Within r²SCAN+rVV10, HCOOH/Al(111), clean surface (coverage 0.91 per nm², intact) is found to have a min. d(C–Al), adsorbate C to surface Al of 2.09 angstrom, a min. d(O–Al), adsorbate O to surface Al of 1.80 angstrom, a largest Δr(C–O) upon adsorption of 0.215 angstrom, a largest Δr(C–H) upon adsorption of -0.003 angstrom and a largest Δr(O–H) upon adsorption of 0.001 angstrom. Within rev-vdW-DF2, surface-bound CHCHCHCCH on aluminum-terminated NiAl(100) is found to have a minimum bond length from adsorbed-species carbon to surface aluminum of 2.09 angstrom, a maximum C–H bond distance in the adsorbate of 1.11 angstrom and a longest intra-adsorbate C-C bond length of 1.48 angstrom. Within rev-vdW-DF2, CH3N(CH)CH3 on Al/Cu-terminated θ-CuAl2(101) is found to have a minimum bond length from adsorbed-species carbon to surface aluminum of 1.97 angstrom, a minimum bond length from adsorbed-species carbon to surface copper of 1.99 angstrom, a minimum bond length from adsorbed-species nitrogen to surface aluminum of 2.07 angstrom and a maximum C–N bond distance in the adsorbate of 1.50 angstrom. Within rev-vdW-DF2, CH3NCH on Al-terminated D0₂₃-ZrAl3(110) is found to have a minimum bond length from adsorbed-species carbon to surface aluminum of 2.00 angstrom, a minimum bond length from adsorbed-species nitrogen to surface aluminum of 1.95 angstrom, a maximum C–H bond distance in the adsorbate of 1.11 angstrom and a maximum C–N bond distance in the adsorbate of 1.46 angstrom. Within rev-vdW-DF2, CpH adsorbed on Al-terminated Ni2Al3(10-11) is found to have a minimum bond length from adsorbed-species carbon to surface aluminum of 2.09 angstrom and a longest intra-adsorbate C-C bond length of 1.56 angstrom.